Calculated properties

With DFT-PBEsol, we obtain for Fe6CoNi5 (#10) (at 3 GPa) a maximum distance from Fe to its first-shell neighbors of 2.481 Å and a volumetric change of -1.466 %.